HSE06 hybrid DFT gives Si5CGe4 (space group I-4m2) a K0 of 99 GPa.